1. bismuth-doped 4H-SiC (P6_3mc) with [Bi_C] = 7.6×10²⁰ cm⁻³ (1.56% of that sublattice), periodic supercell, dopant charge state q = 0, h site next to 4 Si, undoped r2SCAN cell parameters, site point group 3m, SOC not included: r²SCAN (remark: the same calculation in HSE06 missed its lab check; another form is close in energy, and other methods may prefer it) optical effective mass (undoped host with as many electrons in rigid bands) 0.420 m_e, unscreened plasma energy (undoped host with as many electrons in rigid bands) 1.57 eV
2. tellurium-doped AlAs (F-43m) with a dopant concentration of 3.4×10²⁰ atoms/cm³ (1.56% of the arsenic replaced), periodically repeated neutral dopants, lattice constants fixed at the undoped r2SCAN values, no SOC: r²SCAN (remark: the same calculation in HSE06 missed its lab check) optical effective mass (undoped host with as many electrons in rigid bands) 0.376 m_e, unscreened plasma energy (undoped host with as many electrons in rigid bands) 1.12 eV
3. InAlP2:Te (space group P-4m2) with Te substituting 6.25% of P, [Te_P] = 1.4×10²¹ cm⁻³, periodically doped ordered alloy, neutral impurities, r2SCAN cell parameters from before doping, excluding SOC: r²SCAN (remark: the same calculation in HSE06 missed its lab check) optical effective mass (undoped host with as many electrons in rigid bands) 0.446 m_e, unscreened plasma energy (undoped host with as many electrons in rigid bands) 2.05 eV
4. cadmium-doped AlSb (F-43m) with a dopant concentration of 5.4×10²⁰ atoms/cm³ (3.12% of the aluminum replaced), non-SOC calculation, ordered array of charge-neutral dopants, undoped r2SCAN+rVV10 cell parameters: r²SCAN (remark: the same calculation in HSE06 missed its lab check) optical effective mass (undoped host with as many holes in rigid bands) 0.417 m_e, unscreened plasma energy (undoped host with as many holes in rigid bands) 1.33 eV